Calculated properties

| Formula | Symmetry | Case | Theory | Remark | Result | observed |
|---|---|---|---|---|---|---|
| BaSrPBr | R3m | - | r2SCAN | - | atomic volume 34.7 Å³ per atom | - |
| CoPt7 | Fm-3m, No. 225 | - | HISS | doubtful | νH 0.320; longitudinal acoustic velocity (polycrystalline average) 4.519 km s⁻¹; speed of sound (shear waves, polycrystal) 2.325 km s⁻¹; Debye temperature derived from elastic moduli 315.4 K | - |
| Ta2Nb9 | C2/m, No. 12 | - | PET-OMAD-S (machine-learned potential) | - | E_form 0.00 eV atom⁻¹ | - |
| Cu7Cd | Fm-3m, No. 225 | - | GFN1-xTB (tight binding) | without LO-TO splitting | ω_max(Γ) 150 1/cm | - |
| V5CuOs4 | P4/mmm, No. 123 | using the V5CuFe4 cell parameters | r2SCAN | doubtful: it relaxed to a cell whose proportions differ from the given one's by over 8% | computed band gap 0.00 eV | - |
| Mg2GeSe4 | Fd-3m, No. 227 | -0.75% equibiaxial strain in (001) | PET-OMat-S (machine-learned potential) | - | E(ε) − E(0) 0.691 meV/atom; mean in-plane stress σ∥ (positive = tensile) -0.644 GPa | - |
| Ba2Bi2O5 | Ima2 | - | PBEsol | - | atomic volume 19.3 Å³ per atom | - |
| MnNi5 | P-62m | - | PBEsol+DMFT | - | largest persistent d-electron local moment in the paramagnet 3.386 Bohr magnetons; maximum equal-time d-shell moment 3.581 Bohr magnetons | - |
| USi3 | Pm-3m, No. 221 | +1.5% equibiaxial strain in (001) | PET-OMat-S (machine-learned potential) | - | minimum optical phonon frequency ω_min at the Γ point (imaginary modes negative) 164.1 1/cm | - |
| Ti4GaSn | P-6m2, No. 187 | +0.5% equibiaxial strain in (0001) | r2SCAN | - | atomic volume 17.3 Å³ per atom | - |
| EuSrTi2O6 | I-42m, No. 121 | -1.5% equibiaxial strain in (001) | PBEsol | - | atomic volume 11.5 Å³ per atom | - |
| Cr3Au5 | Cmmm | - | vdW-DF2 | not the ground state | average DOS within approximately ±0.2 eV of the Fermi level 0.834 states/eV per atom; DOS spin polarization near EF 35.10 %; maximum local spin moment 3.588 Bohr magnetons | - |
| 1T-NbTe2 | P-3m1, No. 164 | -0.8% [11-20] uniaxial strain | r2SCAN | - | computed band gap 0.00 eV | unstrained NbTe2 (C2/m): band gap 0 eV (a metal, no gap) |
| PdCu4Ag2In2 | C2/m, No. 12 | - | PET-OMat-S (machine-learned potential) | - | bulk elastic modulus 104 GPa | - |
| Na9NTe3 | Pm-3m | - | PET-MAD-S 1.6 (machine-learned potential) | - | atomic volume 25.4 Å³ per atom | - |
| CoPtCu3Al3 | P4mm | - | PBEsol | - | minimum optical phonon frequency ω_min at the Γ point (imaginary modes negative) 89.89 1/cm | - |
| Pb4MgSeTe4 | I4/mmm, No. 139 | - | PBEsol | - | Debye temperature derived from elastic moduli 192.8 K | - |
| MgCdO2 | P4/nmm | - | PBEsol | without LO-TO splitting | ω_max(Γ) 552 1/cm | - |
| PuIn2 | Cmmm, No. 65 | - | PET-OMat-S (machine-learned potential) | not the ground state | atomic volume 25.6 Å³ per atom | - |
| Zn6SSe2Te3 | Pm | +1.5% biaxial strain in the (001) plane | PBEsol | - | reciprocal of the direction-averaged inverse hole effective mass 0.209 m₀; E(ε) − E(0) 3.680 meV/atom; mean in-plane stress σ∥ (positive = tensile) 1.703 GPa | - |
| Ti4WMn5 | P4/mmm, No. 123 | - | PBEsol | - | average DOS within approximately ±0.2 eV of the Fermi level 0.914 states/eV per atom; DOS spin polarization near EF -22.85 %; maximum local spin moment 0.794 Bohr magnetons | - |
| Pb3HgSe2Te2 | Amm2, No. 38 | - | GAM | - | median of the optical transition energies 2.413 eV | - |
| C6H6Se4 | P21, No. 4 | under 1.5 GPa | r2SCAN+D3(BJ) | - | CBM effective mass 2.21 m₀ | - |
| CsZnP | P-6m2, No. 187 | - | r2SCAN+D3(BJ)+SOC | doubtful | CBM effective mass 0.37 m₀ | - |